First-principles data

- monoclinic hafnia, silicon–tungsten defect pair (Si_Hf–W_Hf), charge 0, spin 1, about C1 symmetry, nucleus: Hf with 7 O at 2.07 to 2.30 Å, 3.33 Å from the atom with the most spin: r2SCAN on HSE06 geometries site spin magnetisation (Voronoi-cell integration) 0.006 electrons